Calculations on one Mo adatom at the triangular-microfaceted B step of the Zr(0001) surface with GGA-PBEsol (remark: the adatom is metastable, as it's lower once it enters or rearranges the surface) yield an adatom energy at the step bottom relative to the terrace of -1.360 eV.